Calculated properties

transition-state theory on r2SCAN+rVV10 run on amorphous SiO2 with 4.1 OH per nm², reaction O-H* + HfCl4 → O-HfCl3* + HCl at a full inhibitor layer of methanesulfonic acid (bound by MeSO3H + OH* → CH3SO3* + H2O; 3.4 per nm²), less one molecule per cell,, 1.45 nm² cell, gas at 10 Pa (remark: not checked against measurements; one patch of a glass that a learned potential made; the slab has a lower form; with estimated vibrations) finished: log10 of the net rate per site in s⁻¹, ignoring competing reactions (150 °C) = 2.7, log10 of the net rate per site in s⁻¹, ignoring competing reactions (250 °C) = 2.8, log10 of the net rate per site in s⁻¹, ignoring competing reactions (350 °C) = 2.2